First-principles data

crystal	symmetry	method	magnetic moment per atom [Bohr magnetons per atom]
Co1 Ir1 V1	P2₁/m	r2SCAN	0.24